compound, space group, system, functional, remark, specific surface energy [J/m²]
MgCuP, P63mc, "(11-20) surface, 5.9 Å film", PET-MAD-S 1.6 (machine-learned potential), "doubtful: the cells may differ in a second way, such as a distortion that only some of them made, so their differences needn't come from the stated change", 0.92
Sc5RuAu4, "P4/mmm, no. 123", "(101) slab, 12.9 Å film", HSE06, doubtful: it includes the strain energy of another functional's geometry, 1.66
Ti5Se4, "I4/m, no. 87", "(001) slab, 3.4 Å film", HSEsol, doubtful: it includes the strain energy of another functional's geometry, 1.31
CsK2OsO4, "I-4m2, no. 119", "(100) slab, 9.6 Å film", PBEsol, -, 0.40
LaRhPdP2, "P4/nmm, no. 129", "(100) slab, 4.2 Å film", r2SCAN, -, 1.21
Ti2TaZn6, P6/mmm, "(10-10) surface, 6.3 Å film", r²SCAN+SOC, -, 1.79
PtAg2, "P2/m, no. 10", "(100) slab, 6.9 Å film", PET-MAD-S 1.6 (machine-learned potential), -, 1.11
Y3NiSn5, P-62m, "(10-10) surface, 19.9 Å film", MACE-MPA-0 (machine-learned potential), -, 0.64